GeSi7C7Sn in Cm, #8, neutral vacancy on the C sublattice (site 5 of 7), 48 atoms per supercell by DFT-r2SCAN → average displacement of first-nearest-neighbor atoms away from the defect site -0.210 Å, maximum atomic displacement in the host lattice 1.257 Å
Fe6Co2PdNi3 in P2/m, #10, neutral Ni on the Fe site (next to 3 Co, 4 Fe, 3 Ni and 2 Pd), 24 atoms per supercell by DFT-PBEsol → average displacement of first-nearest-neighbor atoms away from the defect site -0.015 Å, maximum atomic displacement in the host lattice 0.045 Å
Mg9In2Al in P4/mmm, neutral Mg vacancy (site 1 of 4), 48-atom cell by DFT-r2SCAN → average displacement of first-nearest-neighbor atoms away from the defect site -0.051 Å, maximum atomic displacement in the host lattice 0.136 Å
Pt3SnSeS7 in Cm, neutral S vacancy (site 4 of 7), 24-atom cell by r2SCAN+D3(BJ) → average displacement of first-nearest-neighbor atoms away from the defect site 0.036 Å, maximum atomic displacement in the host lattice 0.071 Å
NaLiH2S2 in C2, #5, neutral vacancy on the S sublattice, 24 atoms per supercell by DFT-HSE06 → average displacement of first-nearest-neighbor atoms away from the defect site -1.506 Å, maximum atomic displacement in the host lattice 1.603 Å
CsCaN3O6 in R3, neutral Ca vacancy, 44-atom cell by DFT-r2SCAN → average displacement of first-nearest-neighbor atoms away from the defect site 0.025 Å, maximum atomic displacement in the host lattice 0.201 Å
ZrTi2VN4 in F222, neutral Ti-on-V antisite, 32-atom cell by DFT-PBEsol → average displacement of first-nearest-neighbor atoms away from the defect site -0.006 Å, maximum atomic displacement in the host lattice 0.102 Å
Ir5RhAl6 in Cmmm, #65, neutral Rh on the Ir site (site 2 of 3), 36 atoms per supercell by DFT-r2SCAN → average displacement of first-nearest-neighbor atoms away from the defect site -0.008 Å, maximum atomic displacement in the host lattice 0.010 Å